{"compound": "Ni2CoS6", "space_group": "Pbca", "system": "temperature: 300", "method": "Boltzmann equation in r2SCAN", "remark": "without scattering by electrons or spins; metallic, and in good metals electrons carry most of the heat; the lattice part leaves out scattering by electrons, so may be too high", "Tr(κ_L)/3 at 300 K from DFT (r2SCAN) and the Boltzmann transport equation [W m⁻¹ K⁻¹]": 9.01, "minimum over directions of the lattice thermal conductivity κ_l at 300 K from r2SCAN Boltzmann transport [W m⁻¹ K⁻¹]": 7.74, "anisotropy factor κ_lat(max)/κ_lat(min) at T = 300 K from the BTE with the r2SCAN meta-GGA": 1.25}
{"compound": "Mg2ZrCrC2N2", "space_group": "P63/mmc", "system": "temperature: 300", "method": "Boltzmann equation in r2SCAN", "remark": "without scattering by electrons or spins; metallic, and in good metals electrons carry most of the heat; the lattice part leaves out scattering by electrons, so may be too high", "Tr(κ_L)/3 at 300 K from DFT (r2SCAN) and the Boltzmann transport equation [W m⁻¹ K⁻¹]": 14.98, "minimum over directions of the lattice thermal conductivity κ_l at 300 K from r2SCAN Boltzmann transport [W m⁻¹ K⁻¹]": 7.85, "anisotropy factor κ_lat(max)/κ_lat(min) at T = 300 K from the BTE with the r2SCAN meta-GGA": 2.36}